Computed values

Calculations on I4/mmm TiGa3(112) on P4/nmm WO3(001), fit 2 with r2SCAN+rVV10 with HSE06 band edges (remark: this method failed a lab check: a barrier's change between two metals on one substrate) yield an n-SBH of -0.537 eV and a p-SBH of 2.20 eV.
With r2SCAN+rVV10 with HSE06 band edges, we obtain for cubic ZnAl2O4(110) with a 3C-Ag(110) overlayer (remark: this method failed a lab check: a barrier's change between two metals on one substrate) an n-SBH of 2.02 eV and a p-SBH of 4.01 eV.
Calculations on the monoclinic Bi2Se3O10(100)/cubic AlP(100) heterojunction with r2SCAN+rVV10 with HSE06 band edges yield a VBO (film − the substrate) of -1.54 eV and a CBO (film − the substrate) of 0.883 eV.
Calculations on Co3InSn2 (space group P6/mmm) with DFT (PBEsol) yield a V/N of 16.5 Å3/atom.
Calculations on Sc4O4Se3 (space group Amm2, no. 38) with DD-RSH-CAM with spin-orbit coupling yield a computed band gap of 1.34 eV.
With r2SCAN+rVV10 with HSE06 band edges, we obtain for Fm-3m Na2O(111) on Pmmm KAuO2(011) a VBO (film − the substrate) of 1.19 eV and a CBO (film − the substrate) of 1.88 eV.
With r2SCAN+rVV10 with HSE06 band edges, we obtain for F-43m GaP(110) on R-3c NdAlO3(10-14) (remark: 4f levels left out) a VBO (film − the substrate) of 3.02 eV and a CBO (film − the substrate) of -0.445 eV.
Calculations on a cubic LaRu2(100)/kesterite-type Cu2ZnSnS4(100) stack with r2SCAN+rVV10 yield a closest atomic contact across the interface of 2.36 Å and an interface dipole barrier of -2.04 eV.